Computed values

r2SCAN+rVV10 gives a hexagonal PtSn(10$\bar{1}$0)/orthorhombic ZrGeTe$_{4}$(010) stack (remark: this method failed a lab check: work of separation) a work of separation of 0.72 J/m².
r2SCAN+rVV10 gives Ag(001) on BaO-ended BaSnO3(001) (cubic perovskite structure) (remark: this method failed a lab check: a work of adhesion's change between two substrates) a work of separation of 0.63 J/m², a work of adhesion (at most twice the metal's surface energy) of 0.63 J/m² and a contact angle of 121 degrees.
r2SCAN+rVV10 predicts that a rhombohedral Ba$_{2}$PCl(10$\bar{1}$4)/tetragonal PdS(001) stack has a work of separation of 1.42 J/m², a shortest distance across of 2.24 Å and an interface dipole of -2.14 eV.
r2SCAN+rVV10 predicts that an orthorhombic KO(110)/orthorhombic AgCuS(010) stack has a work of separation of 0.59 J/m², a shortest distance across of 1.84 Å and an interface dipole of -2.54 eV.
r2SCAN+rVV10 gives a CoAl(110) coating on Sr-ended SrHfO$_{3}$(101) (remark: this method failed a lab check: a work of adhesion's change between two substrates) a work of separation of 1.42 J/m², a work of adhesion (at most twice the metal's surface energy) of 1.42 J/m² and a contact angle of 118 degrees.
r2SCAN+rVV10 predicts that a Sn(100) coating on 4H-type SiC(10$\bar{1}$0) (remark: this method failed its lab check) has a work of separation of 2.25 J/m², a work of adhesion (at most twice the metal's surface energy) of 1.19 J/m² and a contact angle of 0 degrees. As measured, Sn on SiC has a work of adhesion of 0.198 J/m² (single crystal, 1297 K, liquid metal with 0.3 at% Si, sessile drop contact angle).
r2SCAN+rVV10 gives a 4H SiC(10$\bar{1}$0)/orthorhombic KAuO$_{2}$(011) stack a work of separation of 2.14 J/m², a shortest distance across of 1.58 Å and an interface dipole of 1.35 eV.
r2SCAN+rVV10 predicts that a Pd(001) coating on SrO(001) (remark: this method failed a lab check: a work of adhesion's change between two substrates) has a work of separation of 1.16 J/m², a work of adhesion (at most twice the metal's surface energy) of 1.16 J/m² and a contact angle of 117 degrees.
r2SCAN+rVV10 gives a hexagonal ThNi$_{2}$(10$\bar{1}$0)/orthorhombic FeAl$_{3}$Si$_{2}$(110) stack a work of separation of 4.39 J/m², a shortest distance across of 2.15 Å and a contact potential of 0.07 eV.
r2SCAN+rVV10 gives Cmcm Ta3N5(110) on I41/amd ZrSiO4(110) a work of separation of 1.13 J/m², a shortest distance across of 2.08 Å and an interface dipole of -0.13 eV.
r2SCAN+rVV10 gives a Cd(0001) coating on Ta$_{2}$C(01$\bar{1}$2) a work of separation of 2.61 J/m², a work of adhesion (at most twice the metal's surface energy) of 0.92 J/m², a contact angle of 0 degrees and a spacing of 2.06 Å.
r2SCAN+rVV10 predicts that Pm-3m RbCaF3(100) on I4/mmm Li2CN2(213) has a work of separation of 0.62 J/m², a shortest distance across of 1.86 Å and an interface dipole of -2.07 eV.
r2SCAN+rVV10 gives a cubic CdTe(110)/orthorhombic BaAu$_{2}$P$_{4}$(001) stack a work of separation of 0.54 J/m² and a shortest distance across of 2.53 Å.
r2SCAN+rVV10 gives R-3m LiCoO2(10-14) on F-43m ZnS(110) a work of separation of 0.57 J/m², a shortest distance across of 2.01 Å and an interface dipole of -0.60 eV.
r2SCAN+rVV10 gives a Sb(0001) coating on BaF$_{2}$(111) (remark: this method failed a lab check: a work of adhesion's change between two substrates) a work of separation of 0.21 J/m², a work of adhesion (at most twice the metal's surface energy) of 0.21 J/m² and a contact angle of 107 degrees.
r2SCAN+rVV10 gives a hexagonal BeO(0001)A/hexagonal WS$_{2}$(0001) stack a work of separation of 0.37 J/m², a shortest distance across of 2.94 Å and an interface dipole of 0.08 eV.
r2SCAN+rVV10 gives an orthorhombic CuSe$_{2}$(010)/cubic BaSnO$_{3}$(110) stack (remark: this method failed a lab check: work of separation) a work of separation of 0.71 J/m².
r2SCAN+rVV10 gives a hexagonal Ti$_{2}$AlC(0001)/tetragonal InGaP$_{2}$(112) [zincblende (110)] stack (remark: this method failed a lab check: work of separation) a work of separation of 3.29 J/m².
r2SCAN+rVV10 predicts that a cubic AlSb(110)/cubic La$_{2}$Zr$_{2}$O$_{7}$(110) stack has a work of separation of 0.82 J/m², a shortest distance across of 1.76 Å and an interface dipole of 1.60 eV.
r2SCAN+rVV10 gives a cubic Ni$_{3}$Si(110)/tetragonal CuInTe$_{2}$(110) stack (remark: this method failed a lab check: work of separation) a work of separation of 2.30 J/m².
r2SCAN+rVV10 predicts that a cubic Ti$_{3}$InN(111)/hexagonal Si$_{3}$N$_{4}$(10$\bar{1}$0) stack (remark: this method failed a lab check: work of separation) has a work of separation of 3.27 J/m².
r2SCAN+rVV10 gives a tetragonal MoO$_{2}$(001)/cubic TiN(100) stack a work of separation of 2.05 J/m², a shortest distance across of 1.93 Å and a contact potential of 1.37 eV.
r2SCAN+rVV10 gives a hexagonal WSe$_{2}$(0001)/cubic Rb$_{2}$S(111) stack a work of separation of 0.25 J/m², a shortest distance across of 3.64 Å and an interface dipole of 1.17 eV.
r2SCAN+rVV10 gives a tetragonal YSi$_{2}$(001)/rhombohedral NaErS$_{2}$(10$\bar{1}$4) stack (remark: this method failed a lab check: work of separation) a work of separation of 0.69 J/m².
r2SCAN+rVV10 predicts that Ag(111) on V-ended VB2(0001) (aluminium diboride structure) has a work of separation of 3.24 J/m², a work of adhesion (at most twice the metal's surface energy) of 2.48 J/m², a contact angle of 0 degrees and a spacing of 2.23 Å.
r2SCAN+rVV10 predicts that a K(110) coating on RuB$_{2}$(210) has a work of separation of 1.46 J/m², a work of adhesion (at most twice the metal's surface energy) of 0.26 J/m², a contact angle of 0 degrees and a spacing of 1.62 Å.
r2SCAN+rVV10 gives a tetragonal Ni$_{3}$P(100)/tetragonal Ta$_{2}$B(211) stack a work of separation of 4.79 J/m², a shortest distance across of 2.07 Å and a contact potential of 0.17 eV.
r2SCAN+rVV10 predicts that a Re(0001) coating on GaN(10$\bar{1}$0) (remark: this method failed its lab check) has a work of separation of 2.46 J/m², a work of adhesion (at most twice the metal's surface energy) of 2.46 J/m² and a contact angle of 104 degrees.
r2SCAN+rVV10 predicts that P6/mmm LaCu2(0001) on P-3m1 Zr5Te6(11-20) has a work of separation of 1.92 J/m², a shortest distance across of 2.57 Å and a contact potential of 0.57 eV.
r2SCAN+rVV10 predicts that an orthorhombic CaB$_{2}$O$_{4}$(001)/cubic TiPtGe(110) stack has a work of separation of 0.95 J/m², a shortest distance across of 1.91 Å and an interface dipole of -0.91 eV.
r2SCAN+rVV10 predicts that a hexagonal MoS$_{2}$(0001)/tetragonal CuInTe$_{2}$(103) stack has a work of separation of 0.26 J/m², a shortest distance across of 2.25 Å and an interface dipole of -0.08 eV.
r2SCAN+rVV10 predicts that a cubic CsAu(110)/tetragonal AgAlS$_{2}$(101) stack has a work of separation of 0.80 J/m², a shortest distance across of 2.43 Å and an interface dipole of -3.23 eV.